HSE06 hybrid DFT gives Ca2In in Cmcm (remark: doubtful: the cell's symmetry or starting geometry may have kept it from a lower structure) a density of states within about 0.2 eV of the Fermi energy of 0.651 states/eV per atom.

AM05 predicts that CuZrP2 in #129 has a density of states within about 0.2 eV of the Fermi energy of 0.328 states/eV per atom.

LDA (VWN) predicts that LuSi2 in #141 has a density of states within about 0.2 eV of the Fermi energy of 0.354 states/eV per atom.

HSEsol predicts that Pd2Te3 in #166 has a density of states within about 0.2 eV of the Fermi energy of 0.294 states/eV per atom.

mTASK predicts that SmSF in #129 (under an applied pressure of 16 GPa) has a density of states within about 0.2 eV of the Fermi energy of 0.891 states/eV per atom, a DOS spin polarization near EF of 99.97 % and a largest atomic spin magnetic moment of 5.056 μB.

DFT (PBEsol) gives Co2Ag2Cu in #107 a density of states within about 0.2 eV of the Fermi energy of 0.583 states/eV per atom, a DOS spin polarization near EF of -50.78 % and a largest atomic spin magnetic moment of 1.700 μB.

DFT (PBEsol) predicts that CeBiTe in P4/nmm (-4.5% biaxial strain in the (100) plane, other dimensions held) (remark: doubtful) has a density of states within about 0.2 eV of the Fermi energy of 2.840 states/eV per atom.

DFT-LDA predicts that TaMoAsBi in #44 has a density of states within about 0.2 eV of the Fermi energy of 0.739 states/eV per atom and an average Fermi velocity of 3.530 10⁵ m/s.

PBEsol+SOC gives cubic Laves phase ZrMn2 a density of states within about 0.2 eV of the Fermi energy of 1.096 states/eV per atom and a magnitude of the largest atomic orbital magnetic moment of 0.008 μB.

LDA (VWN) gives MnFe2 in #69 (-0.8% (001) biaxial strain) a density of states within about 0.2 eV of the Fermi energy of 1.245 states/eV per atom, an average Fermi velocity of 3.078 10⁵ m/s, a DOS spin polarization near EF of 35.36 % and a largest atomic spin magnetic moment of 2.001 μB.

vdW-DF2 gives NiAu3InBi in #156 a density of states within about 0.2 eV of the Fermi energy of 0.375 states/eV per atom.

DFT-LDA gives La5Cu4Al in #123 (remark: doubtful) a density of states within about 0.2 eV of the Fermi energy of 0.936 states/eV per atom.

r2SCAN+SOC predicts that Pd6AuCu in #123 (remark: doubtful) has a density of states within about 0.2 eV of the Fermi energy of 1.000 states/eV per atom.

r2SCAN+SOC predicts that FeRh2In3 in #123 (remark: not the ground state) has a density of states within about 0.2 eV of the Fermi energy of 0.489 states/eV per atom, a largest atomic spin magnetic moment of 2.661 μB and a magnitude of the largest atomic orbital magnetic moment of 0.065 μB.

DFT (PBEsol) predicts that NiVGe in #139 has a density of states within about 0.2 eV of the Fermi energy of 0.976 states/eV per atom.

r2SCAN meta-GGA gives GdCu2 in #74 (+3% (001) biaxial strain) a density of states within about 0.2 eV of the Fermi energy of 0.661 states/eV per atom, a DOS spin polarization near EF of 14.48 %, a largest atomic spin magnetic moment of 7.181 μB, a strain energy of 9.532 meV per atom and a ⟨σ∥⟩ (tension positive) of 2.805 GPa.

SOGGA gives Cu5AgP in #123 (strained +6.75% in shear between [110] and [001]) a density of states within about 0.2 eV of the Fermi energy of 0.342 states/eV per atom, a strain energy of 8.832 meV per atom and a τ_shear of 3.265 GPa.

PBEsol+SOC gives RhSn2 in Fm-3m a density of states within about 0.2 eV of the Fermi energy of 0.390 states/eV per atom and an average Fermi velocity of 7.760 10⁵ m/s.

r2SCAN meta-GGA predicts that PdCuSn4 in #123 (uniaxially strained by -0.75% along [001]) has a density of states within about 0.2 eV of the Fermi energy of 0.317 states/eV per atom, a strain energy of 0.307 meV per atom and a uniaxial stress (+ tensile, − compressive) of -0.546 GPa.

WC predicts that ordered Sr0.2Ca0.8Ag in #123 has a density of states within about 0.2 eV of the Fermi energy of 0.692 states/eV per atom.

r2SCAN meta-GGA gives MgY2 in #139 (lattice parameters set to MgLa2 values) a density of states within about 0.2 eV of the Fermi energy of 1.622 states/eV per atom, an average Fermi velocity of 1.968 10⁵ m/s, a polycrystalline shear modulus in the Voigt-Reuss-Hill approximation of 19.40 GPa, an E_VRH of 46.99 GPa, an elastic stiffness c11 of 40.66 GPa and an elastic stiffness c12 of 18.93 GPa.

r2SCAN meta-GGA predicts that KCuZnO2 in #12 has a density of states within about 0.2 eV of the Fermi energy of 0.156 states/eV per atom.

mBEEF predicts that Pt2Cu2Zn in #166 has a density of states within about 0.2 eV of the Fermi energy of 0.431 states/eV per atom.

r2SCAN meta-GGA gives Nb3W3Mo2 in #35 (uniaxially strained by +3% along [100]) a density of states within about 0.2 eV of the Fermi energy of 0.565 states/eV per atom, a strain energy of 14.39 meV per atom and a uniaxial stress (+ tensile, − compressive) of 9.056 GPa.